HSE06 hybrid DFT predicts that Cd2B (space group P-3m1) has a lowest optical phonon at the zone centre (negative if imaginary) of 34.82 cm⁻¹.

r2SCAN meta-GGA predicts that Al7P4SbAs2 (space group P1) has a mean distance from As to its 4 nearest neighbours of 2.457 Å.